diamond cubic Si (Fd-3m), Al on Si's site next to Au on Si's site, charge 0, spin 1, about C3v symmetry, nucleus: Si with 4 Si at 2.35 to 2.36 Å, 5.94 Å from the atom with the most spin, mean of 6 alike
functional: PBEsol on HSE06 geometries
remark: the ground state is unsure; the isotropic part lacks core polarization
A$_{iso}$(²⁹Si): -7.97 MHz
anisotropic HF interaction constant b for ²⁹Si (defined by A∥ = a + 2b): -2.03 MHz

4H-carborundum (P6$_{3}$mc), aluminum atom occupying a silicon lattice site next to an aluminum atom occupying a silicon lattice site (Al$_{Si}$–Al$_{Si}$), 4H polytype, charge 0, spin 1, on the quasi-cubic site of Si and the quasi-cubic site of Si, about Cs symmetry, nucleus: Si with 4 C at 1.86 to 1.89 Å, 3.57 Å from the atom with the most spin, mean of 2 alike
functional: HSE06
remark: the ground state is unsure; probably depends on the cell's size; the isotropic part lacks core polarization
A$_{iso}$(²⁹Si): 8.51 MHz
anisotropic HF interaction constant b for ²⁹Si (defined by A∥ = a + 2b): -0.34 MHz

low quartz (silicon(IV) oxide), sulfur atom occupying an oxygen lattice site next to a carbon atom occupying a silicon lattice site (S$_{O}$–C$_{Si}$), charge +1, spin 1/2, about C1 symmetry, nucleus: Si with 3 O at 1.61 Å and 1 S at 2.09 Å, 2.09 Å from the atom with the most spin
functional: PBEsol on HSE06 geometries
remark: the isotropic part lacks core polarization
A$_{iso}$(²⁹Si): 27.0 MHz
anisotropic HF interaction constant b for ²⁹Si (defined by A∥ = a + 2b): 0.32 MHz

beta-trisilicon tetranitride, silicon-on-nitrogen antisite defect next to a carbon atom occupying a nitrogen lattice site (Si$_{N}$–C$_{N}$), charge +1, spin 1/2, on the N site with 3 Si at a mean 1.73 Å and the N site with 3 Si at a mean 1.73 Å, about C1 symmetry, nucleus: Si with 3 N at 1.70 to 1.72 Å and 1 Si at 2.21 Å, 2.21 Å from the atom with the most spin
functional: HSE06
remark: this charge is never the stable one; the isotropic part lacks core polarization
A$_{iso}$(²⁹Si): -29.1 MHz
anisotropic HF interaction constant b for ²⁹Si (defined by A∥ = a + 2b): -5.35 MHz